Computed values

bare monoclinic-phase HfO2 (001) substrate, surface Hf atom (bonded to 6 O; 0.9 Å below the adsorbate-free surface's top heavy atom) beside reacted SiMe3Cl (split into C3H9Si (on O) and Cl (on Hf)), coverage 0.95 per nm²; HSE06 ΔSCF on r2SCAN+rVV10 geometries (remark: its lab check passed, but had no case like this; the surface is metastable, as it has a lower form; other products may be lower; less sure for a transition metal in a compound); EB(Hf 4f7/2) − EB(substrate Hf 4f7/2): 0.02 eV
substrate-free ZrO2 film 2 cation layers thick, cut parallel to the (100) plane of the antipolar Pbca crystal, indexed on a 10.1 × 5.3 × 5.1 Å cell, bare; r2SCAN+rVV10 (remark: the same calculation in HSE06 missed its lab check; the k-mesh can miss a band edge); average bulk-referenced IP of the two surfaces: 7.29 eV